With r2SCAN+rVV10, we obtain for an M-phase (P21/c) Hf0.5Zr0.5O2 (-111) film with 5 layers of metal ions and vacuum on both sides (interleaved Hf and Zr planes, top and bottom surfaces each with 1 HF adsorbed per 44 Å² cell) (remark: not checked against measurements; sensitive to the arrangement of H) a cation interlayer relaxation Δd_1,2 vs. bulk (counted from the higher-E_vac surface) of -0.8 %, a cation interlayer relaxation Δd_2,3 vs. bulk (counted from the higher-E_vac surface) of -0.1 %, a cation interlayer relaxation Δd_3,4 vs. bulk (counted from the higher-E_vac surface) of -0.1 % and a cation interlayer relaxation Δd_4,5 vs. bulk (counted from the higher-E_vac surface) of -0.5 %. With r2SCAN+rVV10, we obtain for an M-phase (P21/c) HfO2 (110) film with 8 layers of metal ions and vacuum on both sides (H2O adsorbed on both faces, 5 per 38 Å² on each) (remark: not checked against measurements) an expansion (+) or contraction (−) of the 1–2 cation layer spacing relative to bulk (numbering starts at the outermost layer, both faces averaged) of 1.9 %, an expansion (+) or contraction (−) of the 2–3 cation layer spacing relative to bulk (numbering starts at the outermost layer, both faces averaged) of -1.2 %, an expansion (+) or contraction (−) of the 3–4 cation layer spacing relative to bulk (numbering starts at the outermost layer, both faces averaged) of 1.4 % and an expansion (+) or contraction (−) of the 4–5 cation layer spacing relative to bulk (numbering starts at the outermost layer, both faces averaged) of -0.6 %. Calculations on a substrate-free ZrO2 film 2 cation layers thick, cut parallel to the (001) plane of the antipolar Pbca crystal (Miller indices referred to a 10.1 × 5.3 × 5.1 Å cell, clean surface) with r2SCAN+rVV10 (remark: this method missed its lab check; the film left that phase as it relaxed, and what it became depends on the search) yield an expansion (+) or contraction (−) of the 1–2 cation layer spacing relative to bulk (numbering starts at the outermost layer, both faces averaged) of 8.4 %.